[hybrid DFT (HSE06)] Cd2ZnS3 (space group P3m1): minimum optical phonon frequency ω_min at the Γ point (imaginary modes negative) = 41.04 cm⁻¹
[MACE-MPA-0 (machine-learned potential)] Cu2ZnSiS2Se2 (space group Fmm2), biaxially strained by -2% in the (001) plane: minimum optical phonon frequency ω_min at the Γ point (imaginary modes negative) = 70.02 cm⁻¹